| Compound | Symmetry | Functional | Magnetic moment [μB per atom] |
|---|---|---|---|
| Pt4Mn3Sc | Pmma | DFT (r2SCAN) | 0.0 |
| MnRb2Br2Cl2 | Immm | r2SCAN+U+rVV10 | 0.0 |
| Na2YNpTe4 | P2/m | r2SCAN+rVV10 | 0.0 |
| Zn2WTi5 | I4/mmm | DFT (r2SCAN) | 0.3 |
| TiTa4Nb4 | I4/mmm | DFT (r2SCAN) | 0.0 |
| FeMnSc2Ge2 | Ibam | DFT (r2SCAN) | 0.0 |
| AmCu6O8Cl | Fm-3m | r2SCAN+U | 0.2 |
| CrSrRbCl6 | P-31c | r2SCAN+U+rVV10 | 0.3 |
| Np2PaK3O9 | P-3m1 | DFT (r2SCAN) | 0.0 |
| Ti6Ru7Al16 | Fm-3m | DFT (r2SCAN) | 0.0 |
| BiPdCe | F-43m | r2SCAN+rVV10 | 0.0 |
| Cu2La2O5 | C2/c | r2SCAN+U | 0.0 |